LDA predicts that a 5-layer stack of WS2 in AbA CaC AbA BaB AbA stacking (sites lettered from the bottom, anions in capitals) (remark: not checked against measurements) has a calculated band gap of 0.95 eV.
scalar-relativistic r2SCAN gives the isolated neutral Ag–Tl diatomic system (lowest electronic state found) a highest occupied orbital energy (0.4 Å apart) of -5.65 eV, a highest occupied orbital energy (0.45 Å apart) of -5.82 eV, a highest occupied orbital energy (0.5 Å apart) of -5.98 eV, a highest occupied orbital energy (0.6 Å apart) of -1.91 eV, a highest occupied orbital energy (0.7 Å apart) of -3.36 eV and a highest occupied orbital energy (0.8 Å apart) of -4.50 eV.